DFT results

Q: What does HSE06 give for Al-site Sn in aluminum nitride (AlN) (charge 0, spin 1/2, about Cs symmetry, nucleus: Al with 4 N at 1.88 to 1.89 Å, 3.06 Å from the atom with the most spin, mean of 2 alike) (remark: this charge is never the stable one; the isotropic part lacks core polarization)?
A: The isotropic hyperfine parameter a for ²⁷Al is -8.03 MHz and the ²⁷Al anisotropic hyperfine constant b (A∥ = a + 2b) is 0.27 MHz.